DFT results

With DFT-PBEsol, we obtain for LaSb in Pm-3m, no. 221 (on the lattice of LaAs) a DOS near EF (about ±0.2 eV) of 0.967 states/eV per atom and a Fermi velocity averaged over the Fermi surface of 3.965 10⁵ m/s.